Computed values

Calculations on an isolated slab of 6 cation layers cleaved from bulk rutile TiO<sub>2</sub> (P42/mnm) along the (100) plane (p(2×2), both faces with 1 O replaced by 2 Cl apiece, per 54 Å² cell) with r2SCAN+rVV10 (remark: not checked against measurements) yield a mean surface M–(μ_3-O) bond distance of 1.97 Å and an average Bader charge of 3-fold coordinated surface O of -1.19 e.

With r2SCAN+rVV10, we obtain for a substrate-free ZrO<sub>2</sub> film 6 cation layers thick, cut parallel to the (001) plane of the monoclinic P21/c crystal (surface loading of 3 H<sub>2</sub>O for every 27 Å² of each face) (remark: not checked against measurements) a mean surface M–(μ_3-O) bond distance of 2.09 Å, an average Bader charge of 3-fold coordinated surface O of -1.30 e, an avg. M–OH bond length (surface OH, bound to 1 cation) of 2.16 Å, a net Bader charge averaged over surface OH units each bonded to 1 metal ion of -0.70 e, an average metal–OH bond length of surface μ_2-OH of 2.16 Å and an average q<sub>Bader</sub> of surface OH bound to 2 cations of -0.68 e.

With r2SCAN+rVV10, we obtain for an isolated HfO<sub>2</sub>(100) slab of 8 cation layers cleaved from the bulk polar orthorhombic Pmn21 phase (Miller indices referred to a 3.4 × 5.1 × 3.8 Å cell, 2 H<sub>2</sub>O adsorbed per 39 Å² surface cell on each side) (remark: not checked against measurements) a mean surface M–(μ_3-O) bond distance of 2.10 Å, an average Bader charge of 3-fold coordinated surface O of -1.32 e, an avg. M–OH bond length (surface OH, bound to 1 cation) of 1.97 Å, a net Bader charge averaged over surface OH units each bonded to 1 metal ion of -0.66 e, an average metal–OH bond length of surface μ_2-OH of 2.17 Å and an average q<sub>Bader</sub> of surface OH bound to 2 cations of -0.69 e.